DFT results

## monoclinic hafnium oxide [P21/c, monoclinic], Pd at the Hf position, net magnetization 1 μB (q = -1), 0 μB (q = -2), metastable geometry for q = -2
HISS results
remark: a lower electronic state was found; such barriers missed their lab check, and real ones can be far lower
height of the crossing point above the initial-state minimum in the configuration coordinate diagram, electron capture at q = -1: 0.58 eV
ΔE_b for e⁻ capture (Marcus), initial charge state -1: 0.53 eV